{"formula": "CdPb2S2Se", "sg": "P1, #1", "xc": "HSE06", "lattice parameter a [angstrom]": 4.259, "lattice constant b [angstrom]": 4.459, "lattice constant c [angstrom]": 9.111, "mass per unit volume [g/cm³]": 6.804, "average nearest-neighbor distance [angstrom]": 2.663, "min. internuclear distance [angstrom]": 2.577}
{"formula": "IrMnTi4", "sg": "P4/mmm, #123", "xc": "r²SCAN", "lattice parameter a [angstrom]": 3.054, "lattice constant c [angstrom]": 9.630}
{"formula": "CuRuO4", "sg": "Pnc2, #30", "case": "substitutional titanium impurity at the ruthenium site, sublattice concentration 1/4", "xc": "r²SCAN", "lattice parameter a [angstrom]": 4.887, "lattice constant b [angstrom]": 4.407, "lattice constant c [angstrom]": 5.557, "mean dopant–neighbour distance over the 6 closest atoms [angstrom]": 1.962, "relative variation of the volume per atom [%]": -0.869}
{"formula": "BiLaRb2Se4", "sg": "P2/m, #10", "case": "substitutional zinc impurity at the bismuth site, sublattice concentration 1/4", "xc": "HSE06", "lattice parameter a [angstrom]": 7.596, "lattice constant b [angstrom]": 4.426, "lattice constant c [angstrom]": 8.338, "mean dopant–neighbour distance over the 6 closest atoms [angstrom]": 2.938, "relative variation of the volume per atom [%]": 0.358}
{"formula": "ordered PbSnSe0.5Te1.5", "sg": "C2/m, #12", "xc": "r²SCAN", "lattice parameter a [angstrom]": 14.93, "lattice constant b [angstrom]": 4.504, "lattice constant c [angstrom]": 7.785, "conventional-cell β [degrees]": 100.0}
{"formula": "Ni2Au2In", "sg": "C2/c", "case": "Hg substituting for Au (next to 2 Au, 2 In and 6 Ni), 1 in 12", "xc": "PBEsol", "lattice parameter a [angstrom]": 7.137, "lattice constant b [angstrom]": 12.53, "lattice constant c [angstrom]": 4.384, "mean dopant–neighbour distance over the 10 closest atoms [angstrom]": 2.737, "relative variation of the volume per atom [%]": 0.751}
{"formula": "chalcopyrite CdGeAs2", "sg": "I-42d", "case": "Se substituting for Ge, 12.5% Se", "xc": "r²SCAN", "lattice parameter a [angstrom]": 6.005, "lattice constant c [angstrom]": 11.42, "mean dopant–neighbour distance over the 4 closest atoms [angstrom]": 2.631, "relative variation of the volume per atom [%]": 1.744}
{"formula": "copper(II) oxide", "sg": "P4_2/mmc, #131", "case": "substitutional silicon impurity at the oxygen site, sublattice concentration 1/16", "xc": "r²SCAN", "lattice parameter a [angstrom]": 2.949, "lattice constant c [angstrom]": 5.129, "mean dopant–neighbour distance over the 4 closest atoms [angstrom]": 2.198, "relative variation of the volume per atom [%]": 3.940}
{"formula": "ordered GaP0.125As0.75Sb0.125", "sg": "Cm, #8", "case": "substitutional germanium impurity at the arsenic site (site 4 of 6), x_Ge = 8.33%", "xc": "r²SCAN", "lattice parameter a [angstrom]": 26.53, "lattice constant b [angstrom]": 3.997, "lattice constant c [angstrom]": 7.013, "mean dopant–neighbour distance over the 4 closest atoms [angstrom]": 2.425, "relative variation of the volume per atom [%]": 0.000}
{"formula": "LaMn3Ge2", "sg": "P63/mmc", "case": "Cu substituting for Mn (7-fold site), 4.17% Cu", "xc": "r²SCAN", "remark": "doubtful: the cells may be in different spin or electronic states, so their differences needn't come from the stated change", "lattice parameter a [angstrom]": 4.223, "lattice constant c [angstrom]": 14.30, "mean dopant–neighbour distance over the 7 closest atoms [angstrom]": 2.531, "relative variation of the volume per atom [%]": -3.455}
{"formula": "Cu2SiS3", "sg": "Cmc21", "case": "Co substituting for Si, 25% Co", "xc": "r²SCAN", "lattice parameter a [angstrom]": 10.88, "lattice constant b [angstrom]": 6.344, "lattice constant c [angstrom]": 6.075, "mean dopant–neighbour distance over the 4 closest atoms [angstrom]": 2.219, "relative variation of the volume per atom [%]": 0.098}
{"formula": "GaNiIr2", "sg": "Fm-3m, #225", "xc": "r²SCAN", "lattice parameter a [angstrom]": 5.957}
{"formula": "Al2Au8Mg", "sg": "C2/m, #12", "xc": "PBEsol", "lattice parameter a [angstrom]": 14.50, "lattice constant b [angstrom]": 4.039, "lattice constant c [angstrom]": 6.573, "mass per unit volume [g/cm³]": 15.09, "average nearest-neighbor distance [angstrom]": 2.695, "conventional-cell β [degrees]": 108.9}
{"formula": "Zr2Al4C5", "sg": "R-3m, #166", "case": "substitutional manganese impurity at the aluminum site (site 1 of 2), sublattice concentration 1/12", "xc": "PBEsol", "lattice parameter a [angstrom]": 3.324, "lattice constant c [angstrom]": 40.59, "mean dopant–neighbour distance over the 4 closest atoms [angstrom]": 1.885, "relative variation of the volume per atom [%]": -1.016}
{"formula": "Pb3SeTe2", "sg": "P4/nmm, #129", "xc": "HSE06", "lattice parameter a [angstrom]": 4.539, "lattice constant c [angstrom]": 19.18, "mass per unit volume [g/cm³]": 8.031, "average nearest-neighbor distance [angstrom]": 3.134, "min. internuclear distance [angstrom]": 3.044}
{"formula": "Ni3Co2Fe3", "sg": "P4mm, #99", "xc": "PBEsol", "lattice parameter a [angstrom]": 2.438, "lattice constant c [angstrom]": 14.37, "mass per unit volume [g/cm³]": 8.966, "average nearest-neighbor distance [angstrom]": 2.436, "min. internuclear distance [angstrom]": 2.430}